RPBE//rev-vdW-DF2 run on reaction Al(C2H5)(Cp)* → Al(C2H5)* + (Cp)* on Al/Cu-terminated η2-CuAl(001) (axes b < c < a) finished: activation barrier relative to the adsorbed reactant = 0.04 eV
optB88-vdW//rev-vdW-DF2 run on the reaction Rh(CH2CHCH2)* → Rh* + CH2CHCH2* on Rh(100) (remark: the same calculation in rev-vdW-DF2 missed its lab check; an earlier saddle may be higher) finished: activation barrier relative to the adsorbed reactant = 0.24 eV
rev-vdW-DF2 run on reaction AlBr* → Al* + Br* on Al-terminated D023-ZrAl3(110) (remark: this method missed its lab check) finished: activation barrier relative to the adsorbed reactant = 0.23 eV, ETS − E(gas-phase reactant) = -1.69 eV
RPBE//rev-vdW-DF2 run on dissociation of adsorbed SiH3N(CH3)2 into adsorbed SiH2N(CH3)2 and H on N(CH3)2-precovered Ni/Si-terminated NiSi(111) (3.5 N(CH3)2/nm²), A = 1.16 nm² (remark: an adsorbed state may be short-lived; the barrier may be far too high, as the path may not begin at the reactant's lowest pose; getting through the layer probably has a higher barrier; the reactant is unbound in this method, so this means little) finished: activation barrier relative to the adsorbed reactant = 1.40 eV
optB88-vdW//rev-vdW-DF2 run on the reaction Ir(CH2CHCH2)(CO)3* → Ir(CH2CHCH2)(CO)2* + CO* on Ir(211) precovered with 7.7 CO per nm², 1.82 nm² cell (remark: the same calculation in rev-vdW-DF2 missed its lab check on clean surfaces' barriers; an adsorbed state may be short-lived; it may split as it lands) finished: activation barrier relative to the adsorbed reactant = 0.06 eV
r2SCAN+rVV10//rev-vdW-DF2 run on HfSi(210) surface reaction CH3CH2CH2CH2* → CH3CH2CH2CH* + H* (Si-terminated slab, cell edges b < c < a) (remark: the same calculation in rev-vdW-DF2 missed its lab check) finished: activation barrier relative to the adsorbed reactant = 0.79 eV
RPBE//rev-vdW-DF2 run on Al(C2H5)F2* → AlF2* + C2H5* on Al-terminated NiAl(100) finished: activation barrier relative to the adsorbed reactant = 0.68 eV, ETS − E(gas-phase reactant) = -1.15 eV
rev-vdW-DF2 run on the reaction Co(acac)2* → Co(acac)* + acac* on Co/Si-terminated CoSi(100) precovered with 14.1 Si per nm², 1.56 nm² cell, acac: acetylacetonate (remark: this method missed its lab check on clean surfaces' barriers; the surface itself rearranges; an adsorbed state may be short-lived; DFT didn't follow the whole path) finished: activation barrier relative to the adsorbed reactant = 0.84 eV
rev-vdW-DF2 run on reaction Co(tmeda)(C2H4)* → Co(tmeda)* + C2H4* on Co(0001), tmeda: tetramethylethylenediamine (remark: this method missed its lab check) finished: activation barrier relative to the adsorbed reactant = 0.05 eV
optB88-vdW//rev-vdW-DF2 run on surface reaction N2O_ads → NO_ads + N_ads on Mo(110) with 10.7 × 10¹⁴ cm⁻² of preadsorbed CO, A = 1.12 nm² (remark: the same calculation in rev-vdW-DF2 missed its lab check on clean surfaces' barriers; an adsorbed state may be short-lived; the barrier may be too high, as the path starts above the reactants' lowest state) finished: activation barrier relative to the adsorbed reactant = 0.51 eV
rev-vdW-DF2 run on reaction Mo(Cp)* → Mo(cyclo[CCHCHCHCH])* + H* on Mo/Si-terminated tetragonal MoSi2(110) (remark: this method missed its lab check) finished: activation barrier relative to the adsorbed reactant = 0.77 eV
r2SCAN+rVV10//rev-vdW-DF2 run on reaction NH* → H* + N* on Al/Cu-terminated θ-CuAl2(101) (remark: the same calculation in rev-vdW-DF2 missed its lab check) finished: activation barrier relative to the adsorbed reactant = 1.45 eV
rev-vdW-DF2 run on reaction SiH3Cl* → SiH3* + Cl* on Si-terminated NbSi2(10-12) precovered with 9.1 Cl per nm², A = 1.53 nm² (remark: this method missed its lab check on clean surfaces' barriers; the surface itself rearranges; the layer rearranges into a lower form than its reference; an adsorbed state may be short-lived; the layer has a lower arrangement that the search missed; the barrier may be too high, as the path starts above the reactants' lowest state; counts from the reactant's rearranged layer; the top may be too high, as its layer is in a higher form than the reactant's; the search may have missed a lower arrangement of the layer; may include a further rebuilding of the surface) finished: activation barrier relative to the adsorbed reactant = 2.46 eV
r2SCAN+rVV10//rev-vdW-DF2 run on reaction Co(EtCp)2* → Co(cyclo[C(CHCH3)CHCHCHCH])(EtCp)* + H* on Si-terminated CoSi2(111) precovered with 16.1 Si per nm², A = 1.49 nm² (remark: the same calculation in rev-vdW-DF2 missed its lab check on clean surfaces' barriers) finished: activation barrier relative to the adsorbed reactant = 1.19 eV, ETS − E(gas-phase reactant) = -0.57 eV
optB88-vdW//rev-vdW-DF2 run on the reaction TiCpCl3* → TiCpCl2* + Cl* on Si/Ti-terminated C54-TiSi2(131) (axes a < b < c) (remark: the same calculation in rev-vdW-DF2 missed its lab check; the barrier may be too low, as DFT didn't follow the whole path; it probably has a faster way to split) finished: activation barrier relative to the adsorbed reactant = 0.03 eV, ETS − E(gas-phase reactant) = -2.83 eV
RPBE//rev-vdW-DF2 run on the reaction CHCHCHCC* → CHCHCC* + CH* on Al-terminated Ni2Al3(10-11) finished: activation barrier relative to the adsorbed reactant = 1.67 eV
r2SCAN+rVV10//rev-vdW-DF2 run on loss of one H atom from adsorbed CH3NCH2 to the Pt(111) surface, leaving CH3NCH* and H* (remark: the same calculation in rev-vdW-DF2 missed its lab check) finished: activation barrier relative to the adsorbed reactant = 0.70 eV, ETS − E(gas-phase reactant) = -1.29 eV
r2SCAN+rVV10//rev-vdW-DF2 run on breakdown of Hf(NH3)Cl3 already adsorbed on Hf/N-terminated HfN(100) into HfCl3* and NH3* (remark: the same calculation in rev-vdW-DF2 missed its lab check) finished: activation barrier relative to the adsorbed reactant = 0.61 eV
r2SCAN+rVV10//rev-vdW-DF2 run on breakdown of Ti(CH2)(CH3) already adsorbed on Si/Ti-terminated Ti5Si3(0001) into Ti(CH3)* and CH2* (remark: the same calculation in rev-vdW-DF2 missed its lab check; run without spin, with rev-vdW-DF2's change with spin added; the program warned about an electronic state) finished: activation barrier relative to the adsorbed reactant = 0.04 eV
RPBE//rev-vdW-DF2 run on the reaction TiF4* → TiF3* + F* on Al-terminated γ-TiAl(110) precovered with 6.6 C2H5 per nm², 1.37 nm² cell (remark: the surface itself rearranges; the layer rearranges into a higher form than its reference, and a lower one may exist; may include a further rebuilding of the surface; the reactant is unbound in this method, so this means little) finished: activation barrier relative to the adsorbed reactant = 0.05 eV
optB88-vdW//rev-vdW-DF2 run on the reaction TiCpCl3* → Ti(cyclo[CCHCHCHCH])Cl3* + H* on Al-terminated Al3Ti(110) precovered with 8.6 Cl per nm², 1.4 nm² cell (remark: the same calculation in rev-vdW-DF2 missed its lab check on clean surfaces' barriers; the surface itself rearranges; an adsorbed state may be short-lived; the layer rearranges into a higher form than its reference, and a lower one may exist; may include a further rebuilding of the surface; the layer is metastable) finished: activation barrier relative to the adsorbed reactant = 2.16 eV
r2SCAN+rVV10//rev-vdW-DF2 run on the reaction CH3CH2I* → CH2CH2I* + H* on Ru(0001) precovered with 1.9 (MeCp) per nm², 1.59 nm² cell (remark: the same calculation in rev-vdW-DF2 missed its lab check on clean surfaces' barriers; the saddle is mainly another motion than the bond's breaking; further bonds break past the saddle) finished: activation barrier relative to the adsorbed reactant = 0.07 eV
rev-vdW-DF2 run on reaction RuCp2* → Ru(cyclo[CCHCHCHCH])(Cp)* + H* on Al-terminated RuAl(100) precovered with 6.2 CH3 per nm², A = 1.61 nm² (remark: this method missed its lab check on clean surfaces' barriers) finished: activation barrier relative to the adsorbed reactant = 1.50 eV, ETS − E(gas-phase reactant) = 0.83 eV, change in apparent activation energy relative to the clean surface, both measured from the gas phase = 0.40 eV
optB88-vdW//rev-vdW-DF2 run on the reaction SiH4* → SiH3* + H* on Si-terminated NiSi2(111) precovered with 9.5 Cl per nm², 1.15 nm² cell (remark: the same calculation in rev-vdW-DF2 missed its lab check on clean surfaces' barriers; the surface itself rearranges; the layer rearranges into a higher form than its reference, and a lower one may exist) finished: activation barrier relative to the adsorbed reactant = 1.62 eV, reverse reaction barrier with respect to separately adsorbed products = 1.09 eV, ETS − E(gas-phase reactant) = 1.37 eV, change in apparent activation energy relative to the clean surface, both measured from the gas phase = 0.74 eV